Computed values

Formula; Symmetry; Case; Theory; Calculated band gap [eV]
ordered Mg0.5Hg0.5S; P-4m2, no. 115; -1.2% biaxial strain in the (001) plane; HSE06@PBE; 2.12
cadmium zinc sulfide CdZn5S6; P3m1, no. 156; +2% biaxial strain in the (0001) plane; HSE06@PBE; 2.52
HfZrO4; P-4m2; -; LDA; 4.15
trigonal Cr2NaK3O8; -; at 1.5 GPa; GGA-PBE; 2.91